First-principles data

We ran mBEEF on CdSnCl6 (R-3) and found that its computed band gap is 2.52 eV. We ran DFT-HSE06 on Sc2MnTeO8 (Cmmm) (spins ferromagnetic) and found that its computed band gap is 2.10 eV. We ran DFT-HSE06 on Pt2NiAgCo8 (P2/m) and found that its computed band gap is 0.00 eV. Experimentally, unstrained TlFeSe2 (C2/m) has a band gap of 0.68 eV (electrical conductivity vs temperature). When TlFeSe2 (C2/m) (-1% uniaxial strain along [010]) is calculated with DFT-HSE06 (remark: not the ground state; doubtful), the computed band gap is 0.00 eV.